First-principles data

formula, system, functional, remark, result
SiH adsorbed on the Si-terminated (10-11) surface of hexagonal MoSi2, -, rev-vdW-DF2, -, "net adsorbate charge (Bader partitioning of the electron density) -0.02 e; adsorbate-induced work function change, one adsorbate per 1.07 nm² -0.12 eV; harmonic ν_max of the adsorbate 2096 cm⁻¹"
CH3N adspecies on the Si termination of NbSi2(10-12), -, rev-vdW-DF2, -, "net adsorbate charge (Bader partitioning of the electron density) -1.44 e; adsorbate-induced work function change, one adsorbate per 1.53 nm² -0.26 eV; harmonic ν_max of the adsorbate 2994 cm⁻¹"
W(CH3NCH2)(N(CH3)2) adsorbed on W(110), -, rev-vdW-DF2, -, "net adsorbate charge (Bader partitioning of the electron density) -0.95 e; adsorbate-induced work function change, one adsorbate per 1.14 nm² -1.28 eV; harmonic ν_max of the adsorbate 2999 cm⁻¹"
AlH(ads) on Mo(110), -, rev-vdW-DF2, "some starts fell apart, so it may be short-lived", "net adsorbate charge (Bader partitioning of the electron density) 0.11 e; adsorbate-induced work function change, one adsorbate per 1.12 nm² -0.22 eV; harmonic ν_max of the adsorbate 1299 cm⁻¹"
SiF2CH3(ads) on the mixed Ni–Si termination of NiSi(010) (unit cell edges b < a < c), -, rev-vdW-DF2, -, "net adsorbate charge (Bader partitioning of the electron density) -0.11 e; adsorbate-induced work function change, one adsorbate per 1.16 nm² -0.10 eV; harmonic ν_max of the adsorbate 3028 cm⁻¹"
"BuOH adsorbed on Ru(0001), with a full layer of H in fcc hollows", "intact molecule, surface coverage 0.99 nm^-2", r2SCAN+rVV10, -, Bader net charge on the adsorbed molecule or its fragments -0.01 e; Δφ upon adsorption -0.31 eV
PH adsorbed on Ni-terminated δ-Ni2Si(100) (axes b < a < c), -, rev-vdW-DF2, -, "net adsorbate charge (Bader partitioning of the electron density) -0.19 e; adsorbate-induced work function change, one adsorbate per 1.05 nm² 0.13 eV; harmonic ν_max of the adsorbate 2186 cm⁻¹"
"atomic N adsorbed on TiN(111), with a full layer of O in the places of the next N, and H on one O in three", coverage of 1.08 × 10¹⁴ cm⁻², r2SCAN+rVV10, an idealized termination; a bond of the surface opens, Bader net charge on the adsorbed molecule or its fragments -1.46 e; Δφ upon adsorption 0.30 eV; absolute Hirshfeld spin moment of the adsorbate 0.00 μ_B